When a Zn atom (bonded to 4 O; to 5 O without the defect; 2.79 Å from the defect) at an O vacancy (charge +2; the missing O was bonded to 2 In and 1 Zn; nearest metals In at 2.3 Å, In at 2.4 Å, Zn at 2.8 Å, In at 2.8 Å and In at 3.1 Å) in amorphous oxide with a metal composition of In:Ga:Zn = 2:1:2 is calculated with HSE06 on r²SCAN geometries (remark: such values missed their lab check; a learned potential made the glass), the ⁶⁷Zn quadrupolar coupling constant C_Q is 44.0 MHz.
When a Zn atom (bonded to 4 O at 1.95 to 1.99 Å) in amorphous In-Zn-O with In:Zn = 1:2 (quenched structure 1, no defects) is calculated with HSE06 on r²SCAN geometries (remark: such values missed their lab check; a learned potential made the glass), the ⁶⁷Zn quadrupolar coupling constant C_Q is 6.8 MHz.
We ran LAK on r²SCAN geometries on a Zn atom (bonded to 5 O; to 4 O without the defect; 2.91 Å from the defect) at interstitial H (charge +1; as a hydroxyl; nearest metals Ga at 2.3 Å, Zn at 2.6 Å, Zn at 2.9 Å, Zn at 3.6 Å and Zn at 3.6 Å) in amorphous InGaZnO4 of low density (5.53 g/cm³) (remark: such values missed their lab check; a learned potential made the glass; includes a lasting rearrangement of the glass) and found that its ⁶⁷Zn quadrupolar coupling constant C_Q is -26.9 MHz.
When a Zn atom (bonded to 4 O; 2.36 Å from the defect) at an O vacancy holding one H (charge -1; as H on metal; the missing O was bonded to 3 Ga; nearest metals Ga at 1.4 Å, In at 2.1 Å, Zn at 2.4 Å, Ga at 3.3 Å and Ga at 3.4 Å) in amorphous oxide with a metal composition of In:Ga:Zn = 1:3:2 is calculated with LAK on r²SCAN geometries (remark: such values missed their lab check; a learned potential made the glass; metals trap two of the electrons, and in HSE06 such forms are almost never as stable as charge +1), the ⁶⁷Zn quadrupolar coupling constant C_Q is -18.5 MHz.
When a Zn atom (bonded to 5 O; 3.71 Å from the defect) at an O vacancy holding two H (charge +2; as one H on metal and a hydroxyl; the missing O was bonded to 2 In, 1 Ga and 1 Zn; nearest metals In at 2.0 Å, In at 2.2 Å, Ga at 2.2 Å, Zn at 2.9 Å and Ga at 3.4 Å) in amorphous In-Ga-Zn oxide (In:Ga:Zn = 3:1:2) is calculated with HSE06 on r²SCAN geometries (remark: such values missed their lab check; a learned potential made the glass), the ⁶⁷Zn quadrupolar coupling constant C_Q is 15.2 MHz.
We ran LAK on r²SCAN geometries on a Zn atom (bonded to 5 O; 2.46 Å from the defect) at interstitial H (charge -1; as H on metal; nearest metals Ga at 1.6 Å, In at 2.2 Å, Zn at 2.5 Å, In at 3.4 Å and Ga at 3.5 Å) in amorphous oxide with a metal composition of In:Ga:Zn = 1:1:4 (remark: such values missed their lab check; a learned potential made the glass; usually not the lowest form at this charge; includes a lasting rearrangement of the glass) and found that its ⁶⁷Zn quadrupolar coupling constant C_Q is -15.2 MHz.
We ran HSE06 on r²SCAN geometries on a Zn atom (bonded to 4 O; 2.26 Å from the defect) at interstitial H (charge -1; as a hydroxyl; nearest metals Zn at 2.3 Å, Zn at 2.4 Å, In at 2.5 Å, Ga at 2.6 Å and Ga at 2.8 Å) in amorphous oxide with a metal composition of In:Ga:Zn = 1:1:2 (remark: such values missed their lab check; a learned potential made the glass; it may ionize in a larger cell; metals trap two of the electrons, and in HSE06 such forms are almost never as stable as charge +1) and found that its ⁶⁷Zn quadrupolar coupling constant C_Q is -14.3 MHz.
When a Zn atom (bonded to 4 O; 3.96 Å from the defect) at interstitial H (charge +1; as a hydroxyl; nearest metals Zn at 2.5 Å, In at 2.5 Å, Zn at 2.8 Å, In at 2.8 Å and Zn at 2.8 Å) in amorphous In-Ga-Zn oxide (In:Ga:Zn = 1:3:6) is calculated with HSE06 on r²SCAN geometries (remark: such values missed their lab check; a learned potential made the glass), the ⁶⁷Zn quadrupolar coupling constant C_Q is 23.7 MHz.
When a Zn atom (bonded to 4 O; 3.13 Å from the defect) at interstitial H (charge -1; as H on metal; nearest metals Zn at 1.7 Å, In at 2.0 Å, In at 2.6 Å, Zn at 3.0 Å and Ga at 3.1 Å) in amorphous oxide with a metal composition of In:Ga:Zn = 5:1:6 is calculated with DFT (r2SCAN) (remark: such values missed their lab check; a learned potential made the glass; usually not the lowest form at this charge), the ⁶⁷Zn quadrupolar coupling constant C_Q is 31.8 MHz and the electric field gradient asymmetry parameter is 0.63.
We ran r²SCAN with semicore states on a Zn atom (bonded to 4 O at 1.90 to 2.00 Å) in amorphous oxide with a metal composition of In:Ga:Zn = 2:1:1 (quenched structure 1, no defects) (remark: such values missed their lab check; a learned potential made the glass) and found that its ⁶⁷Zn quadrupolar coupling constant C_Q is 13.7 MHz.
We ran DFT (r2SCAN) on a Zn atom (bonded to 4 O at 1.92 to 2.02 Å) (the lower in coupling of 2 such) in amorphous Ga-Zn-O with Ga:Zn = 1:2 (quenched structure 1, no defects) (remark: such values missed their lab check; a learned potential made the glass) and found that its ⁶⁷Zn quadrupolar coupling constant C_Q is -13.1 MHz and its electric field gradient asymmetry parameter is 0.39.
When a Zn atom (bonded to 5 O at 1.96 to 2.16 Å) in amorphous In-Ga-Zn oxide (In:Ga:Zn = 4:2:3) (defect-free, quenched sample 4) is calculated with HSE06 on r²SCAN geometries (remark: such values missed their lab check; a learned potential made the glass), the ⁶⁷Zn quadrupolar coupling constant C_Q is -24.7 MHz.
We ran DFT (r2SCAN) on a Zn atom (neighbours O at 1.93, 1.94, 1.98 and 2.06 Å; nearest metal Ga at 3.06 Å; 2.32 Å from the defect) at interstitial H (charge +1; as a hydroxyl; nearest metals Zn at 2.3 Å, Ga at 2.4 Å, Zn at 2.6 Å, Zn at 2.8 Å and Ga at 3.1 Å) in amorphous Ga-Zn oxide (Ga:Zn = 2:1) (remark: such values missed their lab check; a learned potential made the glass) and found that its ⁶⁷Zn quadrupolar coupling constant C_Q is -21.3 MHz and its electric field gradient asymmetry parameter is 0.86.
When a Zn atom (bonded to 4 O; 3.77 Å from the defect) at an O vacancy (charge +2; the missing O was bonded to 1 In and 3 Zn; nearest metals Zn at 1.7 Å, In at 2.0 Å, Zn at 2.6 Å, Zn at 3.1 Å and Zn at 3.2 Å) in amorphous In-Zn-O with In:Zn = 1:3 is calculated with HSE06 on r²SCAN geometries (remark: such values missed their lab check; a learned potential made the glass), the ⁶⁷Zn quadrupolar coupling constant C_Q is 20.4 MHz.
When a Zn atom (bonded to 4 O; 2.47 Å from the defect) at an O vacancy (charge +2; the missing O was bonded to 1 In and 3 Zn; nearest metals Zn at 2.3 Å, Zn at 2.3 Å, Zn at 2.5 Å, In at 2.5 Å and Zn at 3.0 Å) in amorphous In-Zn-O with In:Zn = 1:1 is calculated with HSE06 on r²SCAN geometries (remark: such values missed their lab check; a learned potential made the glass), the ⁶⁷Zn quadrupolar coupling constant C_Q is 45.4 MHz.
We ran DFT (r2SCAN) on a Zn atom (bonded to 5 O at 1.94 to 2.41 Å) in amorphous In-Zn-O with In:Zn = 1:5 (quenched structure 2, no defects) (remark: such values missed their lab check; a learned potential made the glass; the sign means little, as η is near 1) and found that its ⁶⁷Zn quadrupolar coupling constant C_Q is 22.2 MHz and its electric field gradient asymmetry parameter is 0.99.
We ran r²SCAN with semicore states on a Zn atom (bonded to 4 O at 1.90 to 2.47 Å) in amorphous In-Ga-Zn oxide (In:Ga:Zn = 5:1:3) (defect-free, quenched sample 2) (remark: such values missed their lab check; a learned potential made the glass) and found that its ⁶⁷Zn quadrupolar coupling constant C_Q is 42.1 MHz.
When a Zn atom (bonded to 5 O; 3.53 Å from the defect) at an O vacancy (charge 0; the missing O was bonded to 3 In; nearest metals In at 1.9 Å, In at 2.5 Å, In at 2.5 Å, In at 3.1 Å and In at 3.3 Å) in amorphous In-Zn-O with In:Zn = 5:1 is calculated with LAK on r²SCAN geometries (remark: such values missed their lab check; a learned potential made the glass; it may ionize in a larger cell), the ⁶⁷Zn quadrupolar coupling constant C_Q is 32.8 MHz.